First-principles data

## monoclinic Mg2CdC3N6 in C2/m
r²SCAN results
mean distance from Mg to its 6 nearest neighbours: 2.204 Å
mean distance from Cd to its 6 nearest neighbours: 2.367 Å

## MgCdNb2S7 in C2
HSE results
mean distance from Mg to its 6 nearest neighbours: 2.631 Å
mean distance from Cd to its 6 nearest neighbours: 2.734 Å

## monoclinic Ca5MgSSe5 in Cm
r²SCAN results
mean distance from Mg to its 6 nearest neighbours: 2.828 Å
mean distance from Ca to its 6 nearest neighbours: 2.931 Å

## monoclinic MgZn2C3N6 in C2/m
r²SCAN results
mean distance from Mg to its 6 nearest neighbours: 2.182 Å
mean distance from Zn to its 6 nearest neighbours: 2.180 Å

## clinopyroxene magnesium metagermanate
r²SCAN results
mean distance from Mg to its 6 nearest neighbours: 2.095 Å

## Mg2HfTiN4 in P2/m
HSE results
mean distance from Mg to its 6 nearest neighbours: 2.240 Å

## monoclinic MgZnGe2O6 in C2/c
r²SCAN results
mean distance from Mg to its 6 nearest neighbours: 2.086 Å
mean distance from Zn to its 6 nearest neighbours: 2.144 Å

## monoclinic magnesium pyrovanadate in C2/m
r²SCAN results
mean distance from Mg to its 6 nearest neighbours: 2.104 Å